- AlMo3 (Immm), +4.5% shear, axes [010] and [001]: DFT-LDA density of states within about 0.2 eV of the Fermi energy 0.726 states/eV per atom, average electron speed at the Fermi level 3.871 10⁵ m/s, energy relative to the unstrained structure 7.367 meV per atom, shear component of the stress tensor 3.497 GPa
- ordered Cd0.5Zn0.5P2 (F222): DFT (PBE) bulk modulus K 51 GPa